Relaxed structures from a DFT study of these cases:
- bis(acetylacetonato)dioxomolybdenum adsorbed on bare TiN(100)
- the reaction MoO2(acac)2 → MoO2(acac)* + acac* (MoO2(acac)2 = bis(acetylacetonato)dioxomolybdenum) on bare TiN(100)
- the reaction MoO2(acac)2 → C10H13MoO6* + H* (by C-H scission, with the H going to the surface's N; MoO2(acac)2 = bis(acetylacetonato)dioxomolybdenum) on bare TiN(100)
- the reaction MoO2(acac)2 → C10H13MoO6* + H* (by C-H scission, on the surface's metal atoms; MoO2(acac)2 = bis(acetylacetonato)dioxomolybdenum) on bare TiN(100)

They can include metastable forms and reference structures, such as a clean host or a free molecule. Learned potentials proposed many of the starting structures, and made any amorphous part.

A slab (C10H14MoN80O6Ti80), relaxed in r2SCAN+rVV10 with the first 80 atoms held:
191
Lattice="13.3585 0 0 0 13.3585 0 0 0 30" pbc="T T F"
N 0 0 6
N 6.679 0 6
Ti 4.676 0.668 6
Ti 11.355 0.668 6
N 2.672 1.336 6
N 9.351 1.336 6
Ti 0.668 2.004 6
Ti 7.347 2.004 6
N 5.343 2.672 6
N 12.023 2.672 6
Ti 3.34 3.34 6
Ti 10.019 3.34 6
N 1.336 4.008 6
N 8.015 4.008 6
Ti 6.011 4.676 6
Ti 12.691 4.676 6
N 4.008 5.343 6
N 10.687 5.343 6
Ti 2.004 6.011 6
Ti 8.683 6.011 6
N 0 6.679 6
N 6.679 6.679 6
Ti 4.676 7.347 6
Ti 11.355 7.347 6
N 2.672 8.015 6
N 9.351 8.015 6
Ti 0.668 8.683 6
Ti 7.347 8.683 6
N 5.343 9.351 6
N 12.023 9.351 6
Ti 3.34 10.019 6
Ti 10.019 10.019 6
N 1.336 10.687 6
N 8.015 10.687 6
Ti 6.011 11.355 6
Ti 12.691 11.355 6
N 4.008 12.023 6
N 10.687 12.023 6
Ti 2.004 12.691 6
Ti 8.683 12.691 6
Ti 0 0 8.112
Ti 6.679 0 8.112
N 4.676 0.668 8.112
N 11.355 0.668 8.112
Ti 2.672 1.336 8.112
Ti 9.351 1.336 8.112
N 0.668 2.004 8.112
N 7.347 2.004 8.112
Ti 5.343 2.672 8.112
Ti 12.023 2.672 8.112
N 3.34 3.34 8.112
N 10.019 3.34 8.112
Ti 1.336 4.008 8.112
Ti 8.015 4.008 8.112
N 6.011 4.676 8.112
N 12.691 4.676 8.112
Ti 4.008 5.343 8.112
Ti 10.687 5.343 8.112
N 2.004 6.011 8.112
N 8.683 6.011 8.112
Ti 0 6.679 8.112
Ti 6.679 6.679 8.112
N 4.676 7.347 8.112
N 11.355 7.347 8.112
Ti 2.672 8.015 8.112
Ti 9.351 8.015 8.112
N 0.668 8.683 8.112
N 7.347 8.683 8.112
Ti 5.343 9.351 8.112
Ti 12.023 9.351 8.112
N 3.34 10.019 8.112
N 10.019 10.019 8.112
Ti 1.336 10.687 8.112
Ti 8.015 10.687 8.112
N 6.011 11.355 8.112
N 12.691 11.355 8.112
Ti 4.008 12.023 8.112
Ti 10.687 12.023 8.112
N 2.004 12.691 8.112
N 8.683 12.691 8.112
N 0.003 0.003 10.245
N 6.675 0.003 10.236
Ti 4.648 0.696 10.229
Ti 11.367 0.689 10.224
N 2.67 1.334 10.241
N 9.354 1.336 10.231
Ti 0.692 2.019 10.229
Ti 7.339 2.004 10.223
Ti 10.042 3.334 10.22
N 8.011 4.01 10.24
Ti 5.961 4.671 10.225
Ti 12.69 4.651 10.218
N 4.007 5.343 10.248
N 10.688 5.343 10.238
Ti 2.033 5.975 10.218
Ti 8.678 6.015 10.223
N 0.005 6.673 10.239
N 6.674 6.675 10.241
Ti 4.666 7.318 10.224
Ti 11.346 7.354 10.223
N 2.669 8.009 10.24
N 9.345 8.015 10.235
Ti 0.666 8.685 10.225
Ti 7.344 8.687 10.226
N 5.339 9.346 10.242
N 12.022 9.35 10.234
Ti 3.339 10.022 10.223
Ti 10.019 10.014 10.224
N 1.339 10.696 10.242
N 8.015 10.687 10.236
Ti 12.689 11.347 10.225
Ti 6.013 11.361 10.227
N 4.008 12.03 10.24
N 10.692 12.026 10.236
Ti 2.013 12.724 10.223
Ti 8.691 12.686 10.224
N 5.344 2.671 10.26
N 12.029 2.669 10.265
Ti 3.335 3.336 10.312
N 1.339 4.008 10.266
Ti 9.351 1.336 12.22
Ti 8.036 4.027 12.218
Ti 10.685 5.352 12.229
Ti 6.672 6.68 12.234
Ti 13.341 6.7 12.218
Ti 2.676 8.022 12.226
Ti 9.347 8.013 12.234
Ti 5.346 9.367 12.234
Ti 12.02 9.355 12.232
Ti 1.332 10.672 12.233
Ti 8.016 10.683 12.233
Ti 4.002 12.026 12.231
Ti 10.682 12.023 12.23
Ti 6.697 13.33 12.227
Ti 0.002 13.351 12.234
N 4.685 0.642 12.334
N 0.65 1.982 12.309
N 3.357 3.33 12.307
N 6.031 4.684 12.336
N 12.666 4.702 12.306
N 1.983 6.044 12.328
N 11.354 0.652 12.358
N 7.362 2.002 12.365
Ti 5.428 2.634 12.356
Ti 12.011 2.655 12.4
N 10.005 3.349 12.358
Ti 1.321 4.005 12.42
N 8.679 6.013 12.39
N 11.352 7.35 12.388
N 4.678 7.362 12.364
N 0.666 8.685 12.391
N 7.344 8.684 12.387
N 3.339 10.02 12.387
N 10.018 10.018 12.388
N 6.013 11.354 12.394
N 12.69 11.354 12.386
N 2 12.677 12.364
N 8.69 12.688 12.392
Ti 3.988 5.346 12.627
Ti 2.643 1.339 12.656
O 11.989 2.754 14.416
Mo 3.07 3.451 14.371
O 2.673 1.503 14.463
O 5.098 2.673 14.466
O 1.14 4.098 14.531
O 3.947 5.204 14.466
H 7.572 1.911 14.842
H 6.612 0.437 14.871
H 1.641 6.68 15.036
H 9.569 3.396 15.149
C 11.674 3.656 15.255
C 0.484 4.924 15.315
C 6.83 1.363 15.424
C 5.57 2.157 15.565
C 12.499 4.742 15.613
C 10.337 3.499 15.922
C 1.247 6.08 15.864
H 12.071 5.463 16.297
H 7.241 1.083 16.391
O 2.963 3.445 16.449
H 2.124 5.728 16.41
H 10.335 2.568 16.496
H 0.624 6.702 16.503
H 10.085 4.327 16.583
C 5.006 2.274 16.825
C 3.804 2.897 17.222
H 5.57 1.808 17.621
C 3.441 2.916 18.679
H 2.493 2.391 18.816
H 3.282 3.949 18.997
H 4.201 2.459 19.308

A slab (C10H14MoN80O6Ti80), relaxed in r2SCAN+rVV10 with the first 80 atoms held:
191
Lattice="13.3585 0 0 0 13.3585 0 0 0 30" pbc="T T F"
N 0 0 6
N 6.679 0 6
Ti 4.676 0.668 6
Ti 11.355 0.668 6
N 2.672 1.336 6
N 9.351 1.336 6
Ti 0.668 2.004 6
Ti 7.347 2.004 6
N 5.343 2.672 6
N 12.023 2.672 6
Ti 3.34 3.34 6
Ti 10.019 3.34 6
N 1.336 4.008 6
N 8.015 4.008 6
Ti 6.011 4.676 6
Ti 12.691 4.676 6
N 4.008 5.343 6
N 10.687 5.343 6
Ti 2.004 6.011 6
Ti 8.683 6.011 6
N 0 6.679 6
N 6.679 6.679 6
Ti 4.676 7.347 6
Ti 11.355 7.347 6
N 2.672 8.015 6
N 9.351 8.015 6
Ti 0.668 8.683 6
Ti 7.347 8.683 6
N 5.343 9.351 6
N 12.023 9.351 6
Ti 3.34 10.019 6
Ti 10.019 10.019 6
N 1.336 10.687 6
N 8.015 10.687 6
Ti 6.011 11.355 6
Ti 12.691 11.355 6
N 4.008 12.023 6
N 10.687 12.023 6
Ti 2.004 12.691 6
Ti 8.683 12.691 6
Ti 0 0 8.112
Ti 6.679 0 8.112
N 4.676 0.668 8.112
N 11.355 0.668 8.112
Ti 2.672 1.336 8.112
Ti 9.351 1.336 8.112
N 0.668 2.004 8.112
N 7.347 2.004 8.112
Ti 5.343 2.672 8.112
Ti 12.023 2.672 8.112
N 3.34 3.34 8.112
N 10.019 3.34 8.112
Ti 1.336 4.008 8.112
Ti 8.015 4.008 8.112
N 6.011 4.676 8.112
N 12.691 4.676 8.112
Ti 4.008 5.343 8.112
Ti 10.687 5.343 8.112
N 2.004 6.011 8.112
N 8.683 6.011 8.112
Ti 0 6.679 8.112
Ti 6.679 6.679 8.112
N 4.676 7.347 8.112
N 11.355 7.347 8.112
Ti 2.672 8.015 8.112
Ti 9.351 8.015 8.112
N 0.668 8.683 8.112
N 7.347 8.683 8.112
Ti 5.343 9.351 8.112
Ti 12.023 9.351 8.112
N 3.34 10.019 8.112
N 10.019 10.019 8.112
Ti 1.336 10.687 8.112
Ti 8.015 10.687 8.112
N 6.011 11.355 8.112
N 12.691 11.355 8.112
Ti 4.008 12.023 8.112
Ti 10.687 12.023 8.112
N 2.004 12.691 8.112
N 8.683 12.691 8.112
Ti 4.676 0.668 10.225
N 2.664 1.338 10.232
Ti 0.634 1.988 10.238
Ti 7.356 1.998 10.224
N 5.345 2.672 10.231
Ti 3.337 3.338 10.224
Ti 10.036 3.307 10.233
N 1.334 4.004 10.237
N 8.02 4.005 10.239
Ti 6.006 4.679 10.222
Ti 12.688 4.666 10.211
N 4.004 5.343 10.235
N 10.683 5.338 10.237
Ti 2.005 6.018 10.222
Ti 8.681 6.012 10.222
N 6.678 6.678 10.235
N 13.357 6.677 10.235
Ti 4.676 7.347 10.225
Ti 11.355 7.347 10.22
N 2.673 8.017 10.235
N 9.352 8.018 10.234
Ti 0.671 8.682 10.221
Ti 7.346 8.677 10.222
N 5.347 9.351 10.235
N 12.026 9.357 10.237
Ti 3.345 10.016 10.222
Ti 10.022 10.029 10.211
N 1.331 10.69 10.239
N 8.017 10.691 10.237
Ti 6.014 11.357 10.224
Ti 12.674 11.388 10.234
N 4.006 12.023 10.231
Ti 1.995 12.696 10.223
Ti 8.717 12.706 10.238
N 6.687 13.356 10.232
N 13.357 0 10.274
Ti 11.355 0.668 10.265
N 9.353 1.336 10.273
N 12.021 2.668 10.265
N 10.689 12.026 10.265
Ti 2.691 1.339 12.227
Ti 5.337 2.679 12.22
Ti 1.348 4.009 12.227
Ti 8.01 4.021 12.225
Ti 4.007 5.343 12.233
Ti 10.676 5.356 12.228
Ti 0.001 6.683 12.226
Ti 6.679 6.68 12.233
Ti 2.672 8.015 12.233
Ti 9.35 8.012 12.226
Ti 12.034 9.339 12.228
Ti 5.344 9.351 12.233
Ti 1.341 10.674 12.225
Ti 8.003 10.685 12.227
Ti 4.015 12.015 12.22
Ti 6.66 13.355 12.227
N 0.697 2.022 12.342
N 9.996 3.366 12.344
N 12.714 11.328 12.344
N 8.654 12.673 12.342
Ti 0.039 0.007 12.394
N 4.675 0.668 12.395
N 11.354 0.668 12.361
Ti 9.31 1.33 12.388
N 7.334 2.011 12.354
Ti 12.037 2.748 12.447
N 3.342 3.345 12.391
N 6.008 4.678 12.39
N 12.695 4.694 12.362
N 2.007 6.015 12.387
N 8.679 6.013 12.387
N 4.676 7.347 12.388
N 11.355 7.347 12.387
N 0.672 8.681 12.387
N 7.344 8.679 12.387
N 3.343 10.016 12.391
N 10.015 10 12.362
N 6.009 11.349 12.391
Ti 10.672 11.947 12.447
N 2.017 12.683 12.352
O 11.916 2.396 14.273
O 10.801 12.296 14.273
O 0.044 0.088 14.575
O 9.323 1.243 14.573
Mo 11.364 0.665 14.683
H 6.632 1.501 14.661
H 2.736 13.188 14.662
H 2.223 1.515 14.854
H 7.145 13.174 14.854
C 2.248 0.531 15.343
C 7.12 0.799 15.343
C 0.841 0.102 15.608
C 8.528 1.228 15.606
H 2.829 0.613 16.259
H 6.54 0.718 16.26
O 11.262 1.876 16.588
O 11.467 12.808 16.586
C 8.918 1.592 16.877
C 0.452 13.095 16.878
C 10.219 2.015 17.265
C 12.509 12.669 17.263
H 8.147 1.611 17.635
H 1.222 13.076 17.636
H 10.654 3.735 18.429
H 12.153 10.92 18.412
C 10.383 2.691 18.6
C 12.348 11.98 18.592
H 11.212 2.231 19.139
H 11.476 12.384 19.107
H 9.478 2.657 19.204
H 13.231 12.07 19.222

A slab (C10H14MoN80O6Ti80), relaxed in r2SCAN+rVV10 with the first 80 atoms held:
191
Lattice="13.3585 0 0 0 13.3585 0 0 0 30" pbc="T T F"
N 0 0 6
N 6.679 0 6
Ti 4.676 0.668 6
Ti 11.355 0.668 6
N 2.672 1.336 6
N 9.351 1.336 6
Ti 0.668 2.004 6
Ti 7.347 2.004 6
N 5.343 2.672 6
N 12.023 2.672 6
Ti 3.34 3.34 6
Ti 10.019 3.34 6
N 1.336 4.008 6
N 8.015 4.008 6
Ti 6.011 4.676 6
Ti 12.691 4.676 6
N 4.008 5.343 6
N 10.687 5.343 6
Ti 2.004 6.011 6
Ti 8.683 6.011 6
N 0 6.679 6
N 6.679 6.679 6
Ti 4.676 7.347 6
Ti 11.355 7.347 6
N 2.672 8.015 6
N 9.351 8.015 6
Ti 0.668 8.683 6
Ti 7.347 8.683 6
N 5.343 9.351 6
N 12.023 9.351 6
Ti 3.34 10.019 6
Ti 10.019 10.019 6
N 1.336 10.687 6
N 8.015 10.687 6
Ti 6.011 11.355 6
Ti 12.691 11.355 6
N 4.008 12.023 6
N 10.687 12.023 6
Ti 2.004 12.691 6
Ti 8.683 12.691 6
Ti 0 0 8.112
Ti 6.679 0 8.112
N 4.676 0.668 8.112
N 11.355 0.668 8.112
Ti 2.672 1.336 8.112
Ti 9.351 1.336 8.112
N 0.668 2.004 8.112
N 7.347 2.004 8.112
Ti 5.343 2.672 8.112
Ti 12.023 2.672 8.112
N 3.34 3.34 8.112
N 10.019 3.34 8.112
Ti 1.336 4.008 8.112
Ti 8.015 4.008 8.112
N 6.011 4.676 8.112
N 12.691 4.676 8.112
Ti 4.008 5.343 8.112
Ti 10.687 5.343 8.112
N 2.004 6.011 8.112
N 8.683 6.011 8.112
Ti 0 6.679 8.112
Ti 6.679 6.679 8.112
N 4.676 7.347 8.112
N 11.355 7.347 8.112
Ti 2.672 8.015 8.112
Ti 9.351 8.015 8.112
N 0.668 8.683 8.112
N 7.347 8.683 8.112
Ti 5.343 9.351 8.112
Ti 12.023 9.351 8.112
N 3.34 10.019 8.112
N 10.019 10.019 8.112
Ti 1.336 10.687 8.112
Ti 8.015 10.687 8.112
N 6.011 11.355 8.112
N 12.691 11.355 8.112
Ti 4.008 12.023 8.112
Ti 10.687 12.023 8.112
N 2.004 12.691 8.112
N 8.683 12.691 8.112
N 0.001 0.006 10.248
N 6.674 0.003 10.238
Ti 4.647 0.697 10.234
Ti 11.365 0.694 10.217
N 2.665 1.337 10.248
N 9.352 1.339 10.23
Ti 0.682 2.027 10.225
Ti 7.336 2.004 10.229
Ti 10.054 3.354 10.206
N 1.339 4.008 10.246
N 8.012 4.009 10.243
Ti 5.965 4.672 10.223
Ti 12.67 4.663 10.212
N 4.009 5.344 10.249
Ti 2.025 5.978 10.216
Ti 8.703 6.006 10.226
N 6.681 6.674 10.243
Ti 4.665 7.321 10.225
Ti 11.346 7.33 10.231
N 2.667 8.012 10.241
N 9.349 8.013 10.242
Ti 0.661 8.681 10.23
Ti 7.347 8.686 10.228
N 5.339 9.347 10.241
N 12.021 9.344 10.239
Ti 3.337 10.025 10.222
Ti 10.022 10.013 10.228
N 1.337 10.697 10.243
N 8.015 10.684 10.236
Ti 6.012 11.362 10.227
Ti 12.688 11.35 10.23
N 4.008 12.031 10.241
N 10.691 12.028 10.239
Ti 2.012 12.727 10.225
Ti 8.689 12.679 10.223
N 5.344 2.672 10.262
N 12.026 2.668 10.263
Ti 3.337 3.334 10.296
N 10.689 5.342 10.257
N 0.006 6.677 10.253
Ti 9.34 1.333 12.213
Ti 8.029 4.025 12.221
N 12.698 4.697 12.192
Ti 6.672 6.683 12.232
Ti 2.671 8.026 12.228
Ti 9.351 8.005 12.242
Ti 5.344 9.365 12.233
Ti 12.026 9.357 12.236
Ti 1.331 10.677 12.234
Ti 8.015 10.682 12.235
Ti 4.002 12.03 12.234
Ti 10.678 12.018 12.232
Ti 6.695 13.332 12.229
Ti 13.353 13.355 12.236
N 4.679 0.645 12.341
N 0.634 1.989 12.322
N 3.357 3.328 12.316
N 9.98 3.326 12.281
N 6.035 4.686 12.327
N 2 6.053 12.296
Ti 13.34 6.689 12.275
N 11.352 0.669 12.372
N 7.36 1.998 12.377
Ti 5.426 2.634 12.357
Ti 1.332 4.019 12.421
Ti 10.715 5.333 12.427
N 8.687 6.006 12.397
N 11.351 7.35 12.391
N 4.681 7.365 12.363
N 0.666 8.687 12.396
N 7.345 8.681 12.387
N 3.339 10.024 12.384
N 10.019 10.017 12.388
N 6.011 11.354 12.392
N 12.687 11.357 12.39
N 1.998 12.687 12.372
N 8.688 12.684 12.392
Ti 12.007 2.67 12.549
Ti 2.636 1.342 12.646
Ti 3.991 5.355 12.571
O 11.83 3.204 14.29
Mo 2.977 3.531 14.369
O 1.088 4.291 14.407
O 3.978 5.179 14.422
O 2.68 1.585 14.453
O 5.049 2.733 14.471
C 11.368 4.523 14.503
H 7.566 2.154 14.941
C 12.413 5.448 14.945
H 6.678 0.641 14.982
H 9.362 3.886 14.985
C 0.418 5.358 14.952
H 2.114 6.682 15.015
C 10.157 4.5 15.422
H 12.034 6.356 15.409
C 6.836 1.586 15.519
C 5.536 2.325 15.598
H 9.759 5.505 15.586
C 1.288 6.356 15.652
H 0.702 7.218 15.969
O 2.855 3.576 16.444
H 10.406 4.062 16.398
H 7.237 1.358 16.503
H 1.749 5.895 16.53
C 4.96 2.505 16.85
C 3.736 3.101 17.222
H 5.546 2.121 17.673
C 3.397 3.19 18.683
H 2.454 2.67 18.86
H 3.237 4.238 18.947
H 4.17 2.772 19.323

A slab (C10H14MoN80O6Ti80), relaxed in r2SCAN+rVV10 with the first 80 atoms held:
191
Lattice="13.3585 0 0 0 13.3585 0 0 0 30" pbc="T T F"
N 0 0 6
N 6.679 0 6
Ti 4.676 0.668 6
Ti 11.355 0.668 6
N 2.672 1.336 6
N 9.351 1.336 6
Ti 0.668 2.004 6
Ti 7.347 2.004 6
N 5.343 2.672 6
N 12.023 2.672 6
Ti 3.34 3.34 6
Ti 10.019 3.34 6
N 1.336 4.008 6
N 8.015 4.008 6
Ti 6.011 4.676 6
Ti 12.691 4.676 6
N 4.008 5.343 6
N 10.687 5.343 6
Ti 2.004 6.011 6
Ti 8.683 6.011 6
N 0 6.679 6
N 6.679 6.679 6
Ti 4.676 7.347 6
Ti 11.355 7.347 6
N 2.672 8.015 6
N 9.351 8.015 6
Ti 0.668 8.683 6
Ti 7.347 8.683 6
N 5.343 9.351 6
N 12.023 9.351 6
Ti 3.34 10.019 6
Ti 10.019 10.019 6
N 1.336 10.687 6
N 8.015 10.687 6
Ti 6.011 11.355 6
Ti 12.691 11.355 6
N 4.008 12.023 6
N 10.687 12.023 6
Ti 2.004 12.691 6
Ti 8.683 12.691 6
Ti 0 0 8.112
Ti 6.679 0 8.112
N 4.676 0.668 8.112
N 11.355 0.668 8.112
Ti 2.672 1.336 8.112
Ti 9.351 1.336 8.112
N 0.668 2.004 8.112
N 7.347 2.004 8.112
Ti 5.343 2.672 8.112
Ti 12.023 2.672 8.112
N 3.34 3.34 8.112
N 10.019 3.34 8.112
Ti 1.336 4.008 8.112
Ti 8.015 4.008 8.112
N 6.011 4.676 8.112
N 12.691 4.676 8.112
Ti 4.008 5.343 8.112
Ti 10.687 5.343 8.112
N 2.004 6.011 8.112
N 8.683 6.011 8.112
Ti 0 6.679 8.112
Ti 6.679 6.679 8.112
N 4.676 7.347 8.112
N 11.355 7.347 8.112
Ti 2.672 8.015 8.112
Ti 9.351 8.015 8.112
N 0.668 8.683 8.112
N 7.347 8.683 8.112
Ti 5.343 9.351 8.112
Ti 12.023 9.351 8.112
N 3.34 10.019 8.112
N 10.019 10.019 8.112
Ti 1.336 10.687 8.112
Ti 8.015 10.687 8.112
N 6.011 11.355 8.112
N 12.691 11.355 8.112
Ti 4.008 12.023 8.112
Ti 10.687 12.023 8.112
N 2.004 12.691 8.112
N 8.683 12.691 8.112
N 0 0.003 10.237
N 6.687 0.006 10.242
Ti 4.685 0.661 10.224
Ti 11.364 0.695 10.224
N 2.673 1.337 10.237
N 9.353 1.34 10.244
Ti 0.655 2.007 10.227
Ti 7.357 2.036 10.223
N 5.348 2.676 10.24
Ti 3.345 3.337 10.224
Ti 10.005 3.367 10.228
N 1.335 4.007 10.238
N 8.016 4.005 10.241
Ti 6.053 4.682 10.228
Ti 12.675 4.652 10.217
N 4.016 5.34 10.237
Ti 2.005 6.012 10.221
N 13.35 6.677 10.239
Ti 4.683 7.344 10.223
Ti 11.313 7.335 10.22
N 2.671 8.016 10.229
N 9.351 8.014 10.247
Ti 0.667 8.69 10.223
Ti 7.379 8.652 10.229
N 5.35 9.348 10.239
N 12.02 9.346 10.241
Ti 3.331 10.024 10.223
Ti 10.01 9.985 10.221
N 1.333 10.691 10.235
N 8.015 10.679 10.241
Ti 6.012 11.352 10.224
Ti 12.691 11.361 10.225
N 4.009 12.022 10.235
N 10.685 12.022 10.244
Ti 2.004 12.692 10.226
Ti 8.683 12.687 10.224
N 12.017 2.673 10.266
N 10.685 5.345 10.266
Ti 8.685 6.007 10.311
N 6.678 6.68 10.261
Ti 0.001 0 12.233
Ti 2.68 1.338 12.228
Ti 9.348 1.33 12.234
Ti 5.349 2.672 12.232
Ti 1.341 4.008 12.23
Ti 3.98 5.331 12.224
Ti 0.032 6.681 12.217
Ti 2.675 8.018 12.222
Ti 5.332 9.38 12.224
Ti 12.021 9.36 12.227
Ti 1.339 10.685 12.234
Ti 8.023 10.682 12.233
Ti 4.006 12.026 12.233
Ti 10.689 12.034 12.229
Ti 6.678 13.341 12.234
N 10.019 3.313 12.309
N 5.989 4.66 12.335
N 12.724 4.68 12.306
N 8.661 6.013 12.305
N 11.39 7.362 12.327
N 7.335 8.703 12.336
N 4.68 0.666 12.387
N 11.351 0.653 12.364
N 0.689 2 12.356
N 7.343 1.99 12.363
Ti 12.019 2.652 12.4
N 3.343 3.337 12.39
Ti 10.695 5.331 12.421
N 2.002 6.013 12.395
Ti 6.591 6.706 12.361
N 4.664 7.352 12.363
N 0.666 8.687 12.385
N 3.336 10.023 12.394
N 10.025 10.032 12.363
N 6.011 11.354 12.39
N 12.691 11.355 12.386
N 2.005 12.694 12.39
N 8.684 12.688 12.386
Ti 9.368 8.002 12.628
Ti 8.035 3.994 12.658
O 12.104 2.717 14.415
Mo 8.967 5.941 14.372
O 8.093 4.155 14.463
O 10.899 5.298 14.528
O 6.895 6.589 14.469
O 9.325 7.87 14.467
H 4.257 6.346 14.929
H 4.718 8.031 14.95
H 12.055 7.666 15.035
H 1.008 1.712 15.192
C 12.895 3.249 15.255
C 11.921 5.565 15.311
C 4.82 7.093 15.502
C 12.889 4.615 15.606
C 6.258 6.695 15.599
C 0.494 2.318 15.943
C 12.005 6.948 15.861
H 0.306 4.938 16.288
O 9.065 5.874 16.445
H 11.092 7.194 16.404
H 12.875 7.068 16.504
H 4.368 7.197 16.485
H 13.281 1.626 16.569
H 1.221 2.836 16.565
C 6.794 6.473 16.86
C 8.098 6.092 17.235
H 6.101 6.614 17.677
C 8.413 5.916 18.693
H 8.759 4.894 18.861
H 9.234 6.58 18.968
H 7.558 6.117 19.335

A slab (C10H14MoN80O6Ti80), relaxed in r2SCAN+rVV10 with the first 80 atoms held:
191
Lattice="13.3585 0 0 0 13.3585 0 0 0 30" pbc="T T F"
N 0 0 6
N 6.679 0 6
Ti 4.676 0.668 6
Ti 11.355 0.668 6
N 2.672 1.336 6
N 9.351 1.336 6
Ti 0.668 2.004 6
Ti 7.347 2.004 6
N 5.343 2.672 6
N 12.023 2.672 6
Ti 3.34 3.34 6
Ti 10.019 3.34 6
N 1.336 4.008 6
N 8.015 4.008 6
Ti 6.011 4.676 6
Ti 12.691 4.676 6
N 4.008 5.343 6
N 10.687 5.343 6
Ti 2.004 6.011 6
Ti 8.683 6.011 6
N 0 6.679 6
N 6.679 6.679 6
Ti 4.676 7.347 6
Ti 11.355 7.347 6
N 2.672 8.015 6
N 9.351 8.015 6
Ti 0.668 8.683 6
Ti 7.347 8.683 6
N 5.343 9.351 6
N 12.023 9.351 6
Ti 3.34 10.019 6
Ti 10.019 10.019 6
N 1.336 10.687 6
N 8.015 10.687 6
Ti 6.011 11.355 6
Ti 12.691 11.355 6
N 4.008 12.023 6
N 10.687 12.023 6
Ti 2.004 12.691 6
Ti 8.683 12.691 6
Ti 0 0 8.112
Ti 6.679 0 8.112
N 4.676 0.668 8.112
N 11.355 0.668 8.112
Ti 2.672 1.336 8.112
Ti 9.351 1.336 8.112
N 0.668 2.004 8.112
N 7.347 2.004 8.112
Ti 5.343 2.672 8.112
Ti 12.023 2.672 8.112
N 3.34 3.34 8.112
N 10.019 3.34 8.112
Ti 1.336 4.008 8.112
Ti 8.015 4.008 8.112
N 6.011 4.676 8.112
N 12.691 4.676 8.112
Ti 4.008 5.343 8.112
Ti 10.687 5.343 8.112
N 2.004 6.011 8.112
N 8.683 6.011 8.112
Ti 0 6.679 8.112
Ti 6.679 6.679 8.112
N 4.676 7.347 8.112
N 11.355 7.347 8.112
Ti 2.672 8.015 8.112
Ti 9.351 8.015 8.112
N 0.668 8.683 8.112
N 7.347 8.683 8.112
Ti 5.343 9.351 8.112
Ti 12.023 9.351 8.112
N 3.34 10.019 8.112
N 10.019 10.019 8.112
Ti 1.336 10.687 8.112
Ti 8.015 10.687 8.112
N 6.011 11.355 8.112
N 12.691 11.355 8.112
Ti 4.008 12.023 8.112
Ti 10.687 12.023 8.112
N 2.004 12.691 8.112
N 8.683 12.691 8.112
Ti 4.676 0.668 10.222
Ti 11.355 0.668 10.226
N 2.673 1.338 10.235
N 9.352 1.338 10.236
Ti 0.667 1.998 10.224
Ti 7.35 2.003 10.222
N 5.346 2.678 10.238
N 12.026 2.671 10.235
Ti 3.342 3.349 10.208
Ti 10.025 3.338 10.224
N 1.337 4.013 10.238
N 8.009 4.01 10.235
Ti 5.991 4.71 10.235
Ti 12.69 4.674 10.221
N 10.685 5.345 10.231
Ti 2.04 6.028 10.235
Ti 8.674 6.014 10.222
N 0.008 6.677 10.236
Ti 11.355 7.347 10.222
N 9.343 8.017 10.235
Ti 0.678 8.681 10.222
Ti 7.311 8.667 10.234
N 12.024 9.35 10.231
Ti 3.36 9.984 10.235
Ti 10.02 10.02 10.22
N 1.343 10.685 10.235
N 8.015 10.682 10.237
Ti 6.009 11.345 10.208
Ti 12.685 11.357 10.224
N 4.005 12.017 10.238
N 10.684 12.024 10.235
Ti 2.001 12.692 10.222
Ti 8.684 12.697 10.224
N -0.001 13.357 10.236
N 6.678 13.356 10.235
N 4.009 5.347 10.262
N 6.677 6.679 10.28
Ti 4.676 7.348 10.265
N 2.674 8.016 10.281
N 5.343 9.348 10.261
Ti 0 0.002 12.234
Ti 6.681 0.004 12.227
Ti 2.67 1.332 12.227
Ti 9.351 1.335 12.233
Ti 5.354 2.662 12.229
Ti 12.021 2.673 12.233
Ti 1.321 4.007 12.229
Ti 8.021 3.993 12.22
Ti 10.692 5.342 12.223
Ti 13.345 6.674 12.223
Ti 9.365 8.021 12.223
Ti 12.017 9.353 12.223
Ti 1.329 10.7 12.219
Ti 8.03 10.688 12.228
Ti 3.997 12.032 12.229
Ti 10.688 12.022 12.233
N 6.034 4.648 12.348
N 1.97 6.003 12.345
N 8.694 6.01 12.348
N 0.657 8.685 12.346
N 7.381 8.692 12.345
N 3.317 10.046 12.348
N 4.676 0.668 12.388
N 11.355 0.668 12.389
N 0.665 2.001 12.387
N 7.351 2.001 12.387
N 3.333 3.322 12.357
N 10.021 3.339 12.394
N 12.688 4.672 12.386
Ti 3.98 5.275 12.45
Ti 6.716 6.669 12.4
N 4.676 7.348 12.351
N 11.355 7.347 12.398
Ti 2.638 8.026 12.404
N 10.022 10.022 12.386
N 6.018 11.373 12.356
N 12.689 11.356 12.394
N 2 12.693 12.387
N 8.687 12.694 12.387
Ti 5.372 9.419 12.453
O 4.081 5.621 14.253
O 5.264 9.079 14.254
O 6.65 6.63 14.658
Mo 4.666 7.35 14.697
O 2.686 8.076 14.665
H 8.881 4.96 14.762
H 0.492 9.813 14.772
H 9.179 6.642 15.144
H 0.153 8.127 15.098
C 8.681 5.74 15.507
C 0.665 9.006 15.495
C 7.21 5.984 15.642
C 2.129 8.73 15.644
H 0.221 9.299 16.444
H 9.12 5.431 16.454
O 5.039 8.469 16.547
O 4.289 6.208 16.55
C 6.565 5.511 16.77
C 2.774 9.189 16.782
C 5.197 5.587 17.146
C 4.136 9.091 17.157
H 7.198 4.978 17.468
H 2.141 9.726 17.475
H 5.385 10.482 18.166
H 5.026 3.787 18.304
C 4.797 4.851 18.399
C 4.578 9.79 18.415
H 3.733 4.981 18.578
H 3.772 10.334 18.903
H 4.991 9.054 19.107
H 5.362 5.228 19.255
